When the (001) surface of wolframite-type ScTaO4 [P2/c] (5.1 Å film) is calculated with RPBE, the electron affinity is 3.56 eV.

When the (11-20) face of trigonal SnSi3C4 [P3m1] (8.0 Å thick film) is calculated with DFT-LDA, the electron affinity is 4.86 eV.

When a 2D sheet of Si3H (Cl-terminated in place of the outermost H) is calculated with DFT (PBE), the electron affinity is 4.77 eV.

When a (0001)-oriented film of MgTiO3 (thickness ≈ 9 Å, Si substituted for the outermost Ti) is calculated with rev-vdW-DF2, the electron affinity is 4.09 eV.

We ran DFT (PBEsol) on a 2D sheet of WSe2 and found that its electron affinity is 3.46 eV.

When a 2D sheet of monoclinic BiSbN2F2 [C2/c] (1 layer thick) is calculated with PBE+D3(BJ), the electron affinity is 4.55 eV.

We ran HSE06@PBE on a 2D sheet of monoclinic GeSiP2 [Cm] (thickness of 2 layers) (remark: doubtful) and found that its electron affinity is 3.92 eV.

When the (010) face of monoclinic Al3NPSb [Cm] (5.4 Å thick film) is calculated with r2SCAN meta-GGA, the electron affinity is 4.53 eV.